| compound | system | functional | remark | mean nearest-neighbor distance of N [Å] | displacement of N from the lattice site [Å] | mean nearest-neighbor distance of the replaced atom in the undoped host [Å] |
|---|---|---|---|---|---|---|
| 2H-MoTe2 (P63/mmc) with N on 6.25% of the Te sites (1.6×10²¹ cm⁻³) | bulk layered crystal, periodic array of neutral dopants, at the undoped r2SCAN+rVV10 lattice, site symmetry 3m | r²SCAN+rVV10 | not checked against measurements | 1.988 | 0.89 | 2.722 |